MnCoGa (space group I4mm), (110) surface, 4.2 Å film
functional: DFT (PBEsol)
mean distance to the nearest neighbour: 2.381 Å
distance between the film's outermost nuclei: 2.574 Å
shortest distance between two atoms: 2.330 Å

ordered In0.2Al0.8Sb (space group I-4m2), neutral Sb-site vacancy (VSb) (site 3 of 3), 30-atom supercell
functional: DFT (PBEsol)
remark: doubtful
net spin moment of the cell: 0.499 μB
largest spin moment on one atom: 0.058 μB

BaCu2P2 (space group P4/nmm), neutral P-site vacancy (VP) (4-fold site), 30-atom supercell
functional: optPBE-vdW
remark: doubtful: the average over energy may be far from the value at the Fermi level itself, and can even change the other way
density of states within about 0.4 eV of the Fermi level: 0.366 states/eV per atom

In5AlP4As2 (space group Pm), Te substituting for P (TeP) (site 3 of 4), sublattice concentration 1/16
functional: r²SCAN+D3(BJ)+SOC
remark: doubtful: it includes the strain energy of another functional's geometry
substitution energy: 0.93 eV

Sc6Al2PO11 (space group P1), short dopant–dopant distance
functional: HSEsol
remark: doubtful: it includes the strain energy of another functional's geometry
interaction energy of the pair (negative for attraction): -3.744 eV

3R-silver aluminium oxide, P substituting for O (PO), sublattice concentration 1/26
functional: r²SCAN+D4
substitution energy: 7.22 eV

D022 titanium trialuminide, Mn substituting for Ti (MnTi), sublattice concentration 1/9
functional: HSE06 hybrid DFT
density of states within about 0.4 eV of the Fermi level: 0.339 states/eV per atom
spin polarisation near the Fermi level: -3.92 %
largest spin moment on one atom: 3.606 μB

W2Rh9Zn (space group P4/mmm), In substituting for Zn (InZn), sublattice concentration 1/4
functional: r2SCAN meta-GGA
substitution energy: -0.22 eV

Ta2MoSi2C5 (space group P3m1)
functional: optB88-vdW
remark: doubtful: it includes the strain energy of another functional's geometry
formation energy: 0.08 eV/atom

RbMg4As3 (space group P4/mmm)
functional: SCAN
calculated band gap: 1.46 eV

ordered Sr0.5Ca1.5Zn(101) surface (space group P4/mmm), 14.3-Å-thick slab
functional: HSE06 hybrid DFT
work function: 2.98 eV

BaCu3O4 (space group Cmmm), Se substituting for Cu (SeCu) (site 2 of 2), sublattice concentration 1/12
functional: r2SCAN meta-GGA
substitution energy: 1.56 eV

Mg2Pt4AlSi3 (space group P-4m2)
functional: LAK
density of states within about 0.4 eV of the Fermi level: 0.379 states/eV per atom

NbVCo2Ge2 (space group Pm), neutral vanadium-on-Nb antisite (site 4 of 4), supercell size: 48 atoms, reference: pure elements
functional: rVV10
remark: doubtful: it includes the strain energy of another functional's geometry
formation energy: 0.01 eV

Pt4CuGa(100) surface (space group C2/m), 11.0-Å-thick slab
functional: optPBE-vdW
remark: doubtful: it includes the strain energy of another functional's geometry
surface energy: 1.69 J/m2

ThIrSi3 (space group I4mm), neutral Si-on-Ir antisite (SiIr), 25-atom supercell
functional: HSE12
density of states within about 0.4 eV of the Fermi level: 0.307 states/eV per atom

LaPtSn (space group P31m), neutral La-site vacancy (VLa), 27-atom supercell
functional: HISS
density of states within about 0.4 eV of the Fermi level: 0.288 states/eV per atom

ordered Cd0.25Zn0.5Hg0.25S0.25Te0.75 (space group Amm2)
functional: MACE-MPA-0 (machine-learned potential)
bulk modulus: 41 GPa

SrLu2O4 (strontium lutetium oxide) (space group Cmcm)
functional: r2SCAN meta-GGA
lattice constant a: 3.295 Å
lattice constant b: 10.90 Å
lattice constant c: 10.97 Å

Ba3SrTa2O9 (space group P-3m1), Ni substituting for Ta (NiTa), sublattice concentration 1/4
functional: DFT (PBEsol)
substitution energy: 9.77 eV

Sc3GaAl2N6 (space group P-3m1), neutral Sc-site vacancy (VSc) (site 1 of 2), 48-atom supercell
functional: r2SCAN meta-GGA
remark: doubtful: the moment doesn't fit the electron count, so bands are partly filled on this k-mesh
net spin moment of the cell: 2.492 μB
largest spin moment on one atom: 0.313 μB

Hf2VS4Te2 (space group C2/m), two-dimensional crystal, 2-layer slab
functional: rVV10
remark: doubtful
density of states within about 0.2 eV of the Fermi level: 0.508 states/eV per atom

ordered CoNiGe0.5Si1.5 (space group Pm), neutral Si-site vacancy (VSi) (next to 4 Co, 2 Ni and 2 Si), supercell size: 32 atoms, reference: pure elements
functional: r²SCAN+rVV10+SOC
remark: doubtful: it includes the strain energy of another functional's geometry
formation energy: 3.38 eV

MgZrPtAg (space group F-43m), Ta substituting for Zr (TaZr), sublattice concentration 1/8
functional: BEEF-vdW
density of states within about 0.4 eV of the Fermi level: 0.639 states/eV per atom